First-principles data

(101) surface of α-cristobalite SiO2 with 4.9 Q³ silanols/nm², band of the bend of CH bonded to two C and Hf (mixed with the C-C stretch of CH bonded to two C and Hf; the 2nd highest in wavenumber of 5 such; 2 modes per cell) at the reacting site before the step O-Hf(C5H5)(OH)2* + H2O → O-Hf(OH)3* + CpH (earlier: HfCp(NMe2)3 binds at O-H and loses NMe2 as HNMe2, then H2O replaces the grafted group's NMe2 with OH, releasing HNMe2 (twice)), 1.6 nm² per periodic cell
functional: r2SCAN+rVV10
remark: not checked against measurements
surface-normal component of the infrared intensity per cell: 6.5 km/mol

aminated monoclinic HfO2(001) slab with 3.8 NH2 and 3.8 OH per nm², both in bridge sites, surface Hf atom (bonded to 5 O and N, and to F of the adsorbate; 1.3 Å below the adsorbate-free surface's top heavy atom) beside reacted NF3 (split into F2N (on N) and F (on Hf)), surface coverage 0.95 nm⁻²
functional: r2SCAN+rVV10
remark: the surface is metastable, as it has a lower form; other products may be lower
min. Hf-O bond distance: 2.00 Å
longest Hf–O bond length: 2.20 Å
hafnium–nitrogen bond length: 2.54 Å
Hf–F bond length to the adsorbate: 2.10 Å